Computed values

Crystal, System, Functional, Remark, "Segregation energy at the most favourable site relative to the corresponding bulk CoSi2 site, negative if bound [eV]"
Ni substituting for Si at the Σ5 (310)[001] symmetric tilt grain boundary in fluorite CoSi2, 1.12 solute atoms per nm², r²SCAN, not checked against measurements; a lower structure may exist, -1.57